Calculated properties

## RhH(CO)₃ + GeH₄ → RhH₂(GeH₃)(CO)₃ (gas phase, oxidative addition)
collision-limit rate theory on ωB97M-V//ωB97X-D3(BJ) results
remark: this method missed its lab check on rates; no saddle was found, and the real rate may be far lower; may be far slower at low pressure
upper bound on log10 k_HPL at 100 °C (k in cm³/molecule/s): -9.5
upper bound on log10 k_HPL at 200 °C (k in cm³/molecule/s): -9.5
upper bound on log10 k_HPL at 300 °C (k in cm³/molecule/s): -9.5
upper bound on log10 k_HPL at 400 °C (k in cm³/molecule/s): -9.5

## gas-phase conversion of Ni(NH₂)Cl to Ni(NH₂)₂ via protonolysis by NH₃ with release of HCl
collision-limit rate theory on CCSD(T)//ωB97X-D3(BJ) results
remark: the same calculation in ωB97M-V missed its lab check on rates; no saddle was found, and the real rate may be far lower; a large T1 diagnostic
upper bound on log10 k_HPL at 100 °C (k in cm³/molecule/s): -23.7
upper bound on log10 k_HPL at 200 °C (k in cm³/molecule/s): -20.6
upper bound on log10 k_HPL at 300 °C (k in cm³/molecule/s): -18.7
upper bound on log10 k_HPL at 400 °C (k in cm³/molecule/s): -17.2

## the gas-phase protolysis RhClF2 + HF → RhF3 + HCl
collision-limit rate theory on PBE0-D3(BJ)//ωB97X-D3(BJ) results
remark: the same calculation in ωB97M-V missed its lab check on rates; no saddle was found, and the real rate may be far lower
upper bound on log10 k_HPL at 100 °C (k in cm³/molecule/s): -21.6
upper bound on log10 k_HPL at 200 °C (k in cm³/molecule/s): -19.0
upper bound on log10 k_HPL at 300 °C (k in cm³/molecule/s): -17.2
upper bound on log10 k_HPL at 400 °C (k in cm³/molecule/s): -16.0

## gas-phase ligand exchange MnCp2 + AlCl3 → MnCpCl + AlCpCl2
collision-limit rate theory on PW6B95-D3(BJ)//ωB97X-D3(BJ) results
remark: not checked against measurements; no saddle was found, and the real rate may be far lower; a ground state's spin is unsure; one step's saddle wasn't found in DFT; the pair may be trapped as a complex
upper bound on log10 k_HPL at 100 °C (k in cm³/molecule/s): -9.6
upper bound on log10 k_HPL at 200 °C (k in cm³/molecule/s): -9.6
upper bound on log10 k_HPL at 300 °C (k in cm³/molecule/s): -9.5
upper bound on log10 k_HPL at 400 °C (k in cm³/molecule/s): -9.5

## gas-phase abstraction (η6-ethylbenzene)(η4-1,3-butadiene)ruthenium + Br → Ru(cyclo[C(CH₂CH₂)CHCHCHCHCH])(CH₂CHCHCH₂) + HBr, PhEt: ethylbenzene
collision-limit rate theory on r2SCAN-D4//ωB97X-D3(BJ) results
remark: not checked against measurements; no saddle was found, and the real rate may be far lower; the pair may be trapped as a complex
upper bound on log10 k_HPL at 100 °C (k in cm³/molecule/s): -13.2
upper bound on log10 k_HPL at 200 °C (k in cm³/molecule/s): -12.0
upper bound on log10 k_HPL at 300 °C (k in cm³/molecule/s): -11.2
upper bound on log10 k_HPL at 400 °C (k in cm³/molecule/s): -10.6

## the gas-phase protolysis RhCl(PF3)2 + HN(CH3)2 → Rh(N(CH3)2)(PF3)2 + HCl
collision-limit rate theory on r2SCAN-D4//ωB97X-D3(BJ) results
remark: the same calculation in ωB97M-V missed its lab check on rates; no saddle was found, and the real rate may be far lower; the pair may be trapped as a complex
upper bound on log10 k_HPL at 100 °C (k in cm³/molecule/s): -18.1
upper bound on log10 k_HPL at 200 °C (k in cm³/molecule/s): -16.5
upper bound on log10 k_HPL at 300 °C (k in cm³/molecule/s): -15.5
upper bound on log10 k_HPL at 400 °C (k in cm³/molecule/s): -14.8

## homogeneous gas reaction in which AlF₃ and GeH₄ swap ligands to yield AlHF₂ and GeH₃F
collision-limit rate theory on PW6B95-D3(BJ)//ωB97X-D3(BJ) results
remark: not checked against measurements; no saddle was found, and the real rate may be far lower
upper bound on log10 k_HPL at 100 °C (k in cm³/molecule/s): -23.5
upper bound on log10 k_HPL at 200 °C (k in cm³/molecule/s): -20.3
upper bound on log10 k_HPL at 300 °C (k in cm³/molecule/s): -18.1
upper bound on log10 k_HPL at 400 °C (k in cm³/molecule/s): -16.6

## gas-phase conversion of NbH₃Cl₂ to NbH₄Cl via protonolysis by H₂ with release of HCl
collision-limit rate theory on r2SCAN-D4//ωB97X-D3(BJ) results
remark: the same calculation in ωB97M-V missed its lab check on rates; no saddle was found, and the real rate may be far lower
upper bound on log10 k_HPL at 100 °C (k in cm³/molecule/s): -37.1
upper bound on log10 k_HPL at 200 °C (k in cm³/molecule/s): -30.8
upper bound on log10 k_HPL at 300 °C (k in cm³/molecule/s): -26.7
upper bound on log10 k_HPL at 400 °C (k in cm³/molecule/s): -23.9

## gas-phase conversion of InF₃ to In(CH₃CH₂O)F₂ via protonolysis by CH₃CH₂OH with release of HF
collision-limit rate theory on r2SCAN-D4//ωB97X-D3(BJ) results
remark: the same calculation in ωB97M-V missed its lab check on rates; no saddle was found, and the real rate may be far lower; the pair may be trapped as a complex
upper bound on log10 k_HPL at 100 °C (k in cm³/molecule/s): -12.2
upper bound on log10 k_HPL at 200 °C (k in cm³/molecule/s): -11.7
upper bound on log10 k_HPL at 300 °C (k in cm³/molecule/s): -11.4
upper bound on log10 k_HPL at 400 °C (k in cm³/molecule/s): -11.2

## homogeneous gas reaction in which Ga(C₂H₅)₂(CH₃) and Al(CH₃)₃ swap ligands to yield Ga(C₂H₅)(CH₃)₂ and Al(C₂H₅)(CH₃)₂
collision-limit rate theory on PBE0-D3(BJ)//ωB97X-D3(BJ) results
remark: not checked against measurements; no saddle was found, and the real rate may be far lower
upper bound on log10 k_HPL at 100 °C (k in cm³/molecule/s): -9.6
upper bound on log10 k_HPL at 200 °C (k in cm³/molecule/s): -9.5
upper bound on log10 k_HPL at 300 °C (k in cm³/molecule/s): -9.5
upper bound on log10 k_HPL at 400 °C (k in cm³/molecule/s): -9.4

## the gas-phase ligand exchange RuHF4 + AlH3 → RuH2F3 + AlH2F
collision theory for hard spheres 5 Å across results
remark: not checked against measurements; no saddle was found, and the real rate may be far lower; needs a change of spin, so may be far slower
log10 of an upper bound on the rate constant in cm³ molecule⁻¹ s⁻¹ (100 °C, doublet path, high-pressure limit): -9.4
log10 of an upper bound on the rate constant in cm³ molecule⁻¹ s⁻¹ (200 °C, doublet path, high-pressure limit): -9.3
log10 of an upper bound on the rate constant in cm³ molecule⁻¹ s⁻¹ (300 °C, doublet path, high-pressure limit): -9.3
log10 of an upper bound on the rate constant in cm³ molecule⁻¹ s⁻¹ (400 °C, doublet path, high-pressure limit): -9.2

## the gas-phase protolysis ScBr3 + (CH3)2NNH2 → Sc(CH3N(CH3)NH)Br2 + HBr
collision-limit rate theory on ωB97M-V//ωB97X-D3(BJ) results
remark: this method missed its lab check on rates; no saddle was found, and the real rate may be far lower; the pair may be trapped as a complex
upper bound on log10 k_HPL at 100 °C (k in cm³/molecule/s): -11.5
upper bound on log10 k_HPL at 200 °C (k in cm³/molecule/s): -11.3
upper bound on log10 k_HPL at 300 °C (k in cm³/molecule/s): -11.1
upper bound on log10 k_HPL at 400 °C (k in cm³/molecule/s): -11.0